Calculated properties

formula & space group & functional & result \\
\hline
Bi$_3$Cs$_4$SbN$_4$ & Cm, No. 8 & r²SCAN & density of states within about 0.4 eV of the Fermi level 0.622 states/eV per atom; highest zone-centre vibration of the computed cell 2040 cm⁻¹; energy of mixing from CsBiN and CsSbN in the C2/m structure -0.947 meV/atom \\
Rh10SnPb & C2/m & r²SCAN & density of states within about 0.4 eV of the Fermi level 1.182 states/eV per atom \\
CaLaTi$_4$Ir$_6$ intermetallic & I4/mmm, No. 139 & LAK & density of states within about 0.4 eV of the Fermi level 0.459 states/eV per atom \\
TiV$_2$Rh$_9$ intermetallic & P-3m1, No. 164 & r2SCAN+SOC & density of states within about 0.4 eV of the Fermi level 0.664 states/eV per atom \\
MnPtNi$_2$ intermetallic & C2/m, No. 12 & HSE06 & density of states within about 0.4 eV of the Fermi level 0.341 states/eV per atom; spin polarisation near the Fermi level -32.92 %; largest spin moment on one atom 4.223 μB \\
In$_2$TeN & P4/mmm, No. 123 & MS-B86bl & density of states within about 0.4 eV of the Fermi level 0.287 states/eV per atom \\
Ru$_5$RhAl$_6$ intermetallic & P4/mmm, No. 123 & GGA-PBEsol & density of states within about 0.4 eV of the Fermi level 0.661 states/eV per atom; shear modulus (Hill average) 115.5 GPa; Young's modulus (Hill average) 294.6 GPa; elastic constant C11 344.1 GPa; elastic constant C12 155.7 GPa; elastic constant C13 154.9 GPa \\
La$_3$LuLi$_4$O$_4$ (lanthanum lutetium lithium oxide) & I4mm, No. 107 & GGA-PBEsol & density of states within about 0.4 eV of the Fermi level 0.515 states/eV per atom \\
LaCr2Ge2C & P4/mmm & r²SCAN & density of states within about 0.4 eV of the Fermi level 0.507 states/eV per atom; spin polarisation near the Fermi level 21.37 %; largest spin moment on one atom 1.904 μB \\
Ga$_3$Te$_2$ (gallium telluride) & C2/m, No. 12 & LDA & density of states within about 0.4 eV of the Fermi level 0.316 states/eV per atom \\
HgAu$_5$Cu$_2$ intermetallic & I4/mmm, No. 139 & HSE06 & density of states within about 0.4 eV of the Fermi level 0.248 states/eV per atom; highest zone-centre vibration of the computed cell 169.6 cm⁻¹ \\
Ti$_2$NiAl$_9$ intermetallic & P-1, No. 2 & GGA-PBEsol & density of states within about 0.4 eV of the Fermi level 0.478 states/eV per atom; shear modulus (Hill average) 49.86 GPa; Young's modulus (Hill average) 128.7 GPa; highest zone-centre vibration of the computed cell 411.0 cm⁻¹; Poisson's ratio (Hill average) 0.291; longitudinal speed of sound in a polycrystal 6.856 km/s \\
cobalt digermanide & Fm-3m, No. 225 & HSE06 & density of states within about 0.4 eV of the Fermi level 0.432 states/eV per atom; highest zone-centre vibration of the computed cell 245.8 cm⁻¹ \\
MnFePt$_2$Ni$_4$ intermetallic & C222, No. 21 & HSE06 & density of states within about 0.4 eV of the Fermi level 0.331 states/eV per atom; spin polarisation near the Fermi level -36.15 %; largest spin moment on one atom 4.225 μB; energy of mixing from FePtNi2 and MnPtNi2 in the I-4m2 structure -4.078 meV/atom \\
MnCoNi$_4$ intermetallic & Pmmm, No. 47 & r²SCAN & density of states within about 0.4 eV of the Fermi level 0.869 states/eV per atom; spin polarisation near the Fermi level -61.01 %; largest spin moment on one atom 3.610 μB \\
NbMoPt$_6$Zn$_4$ intermetallic & I4/mmm, No. 139 & HSE06 & density of states within about 0.4 eV of the Fermi level 0.315 states/eV per atom \\